Computed values

According to r²SCAN+rVV10, the reaction O-InMe2* + H2O → O-InMe(OH)* + CH4 (co-reactant's ligand exchange; following O-H* + InMe3 → O-InMe2* + CH4; the grafted In is bonded to one O and one OH of the surface) on hydroxylated rutile-SnO2(110) carrying 4.7 terminal OH nm⁻² and 4.7 bridging OH nm⁻² (periodic surface cell, 1.29 nm²) (remark: sensitive to the slab's thickness) has a R(In-O) in the transition-state geometry, new bond of 2.50 Å, a R(H-O) in the transition-state geometry, new bond of 2.34 Å, a R(H-C) in the transition-state geometry, new bond of 1.39 Å, a TS bond length of the shorter of the two O–H bonds that are cleaved of 0.97 Å, a TS bond length of the longer of the two O–H bonds that are cleaved of 1.28 Å and a TS bond length of the In–C bond that is cleaved of 2.31 Å.